Calculated properties

With PET-OMat-S (machine-learned potential), we obtain for PtCrRb4F12 [R-3m] a C44 of 6.04 GPa. With DFT (PBE), we obtain for MgZn7O8 [Pm] (+0.8% uniaxial strain along [010]) a computed energy gap of 1.0 eV. Calculations on NbSi4C5 [R3m] with PET-MAD-S 1.6 (machine-learned potential) (remark: without LO-TO splitting) yield a highest-frequency Γ mode without LO–TO splitting of 861 1/cm. With HSEsol, we obtain for tantalum pentoxide [Cmmm] (optimized from a Cmmm geometry) a computed energy gap of 3.5 eV. Measurements on Ta2O5 (phase not stated) find a band gap of 3.85 eV (crystalline).